Simulation summary

- CsInP<sub>2</sub>Se<sub>7</sub> [C2, no. 5]: r²SCAN with spin–orbit coupling valence spin splitting 25 meV, valence spin splitting coefficient α 0.14 eV Å, conduction spin splitting 29 meV
- Mg5(BO3)3F [Pnma]: r²SCAN with spin–orbit coupling valence spin splitting 0.00 meV, valence spin splitting coefficient α 0.00 eV Å, conduction spin splitting 0.00 meV, conduction spin splitting coefficient α 0.00 eV Å
- Ba2ZrTiN4 [P4mm]: r²SCAN with spin–orbit coupling valence spin splitting 0.00 meV, conduction spin splitting 0.00 meV
- C<sub>13</sub>H<sub>14</sub>O<sub>6</sub> [P-1, no. 2]: r²SCAN with spin–orbit coupling valence spin splitting 0.00 meV, valence spin splitting coefficient α 0.00 eV Å, conduction spin splitting 0.00 meV, conduction spin splitting coefficient α 0.00 eV Å
- C<sub>18</sub>H<sub>48</sub>GeSi<sub>4</sub> [R3, no. 146]: r²SCAN with spin–orbit coupling valence spin splitting 38 meV, conduction spin splitting 0.00 meV
- lithium calcium lead bromide (Li<sub>2</sub>CaPbBr<sub>6</sub>) [R3, no. 146]: r²SCAN with spin–orbit coupling valence spin splitting 94 meV, conduction spin splitting 95 meV, conduction spin splitting coefficient α 0.43 eV Å
- C18H19BrO2 [P21]: r²SCAN with spin–orbit coupling valence spin splitting 0.00 meV, conduction spin splitting 0.00 meV
- strontium cadmium bismuth hydride (SrCdBiH) [P4/nmm, no. 129]: r²SCAN with spin–orbit coupling valence spin splitting 0.00 meV, valence spin splitting coefficient α 0.00 eV Å, conduction spin splitting 0.00 meV, conduction spin splitting coefficient α 0.00 eV Å
- magnesium vanadium oxide (MgV<sub>2</sub>O<sub>6</sub>) [C2/m, no. 12]: r²SCAN with spin–orbit coupling valence spin splitting 0.00 meV, valence spin splitting coefficient α 0.00 eV Å, conduction spin splitting 0.00 meV, conduction spin splitting coefficient α 0.00 eV Å
- Ba(SeH)I [C2/m]: r²SCAN with spin–orbit coupling valence spin splitting 0.00 meV, valence spin splitting coefficient α 0.00 eV Å, conduction spin splitting 0.00 meV, conduction spin splitting coefficient α 0.00 eV Å
- rubidium lithium thorium telluride (RbLiThTe<sub>3</sub>) [Cmcm, no. 63]: r²SCAN with spin–orbit coupling valence spin splitting 0.00 meV, valence spin splitting coefficient α 0.00 eV Å, conduction spin splitting 0.00 meV, conduction spin splitting coefficient α 0.00 eV Å
- C<sub>4</sub>H<sub>6</sub>B<sub>12</sub>Cs<sub>2</sub>I<sub>12</sub>N<sub>2</sub> [C2/m, no. 12]: r²SCAN with spin–orbit coupling valence spin splitting 0.00 meV, valence spin splitting coefficient α 0.00 eV Å, conduction spin splitting 0.00 meV, conduction spin splitting coefficient α 0.00 eV Å
- perovskite YGaO3 [Pnma]: r²SCAN with spin–orbit coupling valence spin splitting 0.00 meV, valence spin splitting coefficient α 0.00 eV Å, conduction spin splitting 0.00 meV, conduction spin splitting coefficient α 0.00 eV Å
- BaSn2F10 [C2/c]: r²SCAN with spin–orbit coupling valence spin splitting 0.00 meV, valence spin splitting coefficient α 0.00 eV Å, conduction spin splitting 0.00 meV, conduction spin splitting coefficient α 0.00 eV Å
- LiB<sub>13</sub>C<sub>2</sub> [Imma, no. 74]: r²SCAN with spin–orbit coupling valence spin splitting 0.00 meV, valence spin splitting coefficient α 0.00 eV Å, conduction spin splitting 0.00 meV, conduction spin splitting coefficient α 0.00 eV Å
- K6GaAs3 [P21/m]: r²SCAN with spin–orbit coupling valence spin splitting 0.00 meV, valence spin splitting coefficient α 0.00 eV Å, conduction spin splitting 0.00 meV, conduction spin splitting coefficient α 0.00 eV Å